First-principles data

| Compound | Space group | System | Functional | Remark | Result |
|---|---|---|---|---|---|
| Ge₄SSe₂Te | Pm, No. 6 | nanosheet, 3L | r2SCAN+rVV10 | - | calculated Eg^dir 1.101 eV |
| Al₄N₂PAs | P3m1, No. 156 | neutral nitrogen vacancy defect (v_N) (site 2 of 2), 32-atom simulation cell, with respect to the elemental phases | rev-vdW-DF2 | doubtful: it includes the strain energy of another functional's geometry | E_form 3.47 eV |
| TiNb₅Co₁₆Al₂ | Fmmm, No. 69 | - | SevenNet-0 (machine-learned potential) | - | bulk modulus B 197 GPa |
| Sr2Cu4Ga3Sn | P-4m2 | - | DFT (r2SCAN) | - | ΔHf -0.32 eV atom⁻¹ |